DFT results

Formula	Symmetry	Case	Functional	Lowest optical phonon at the zone centre (negative if imaginary) [cm⁻¹]
scandium gallium aluminum nitride Sc3GaAl2N6	P3m1	in the In3GaAl2N6 lattice	r2SCAN meta-GGA	70.46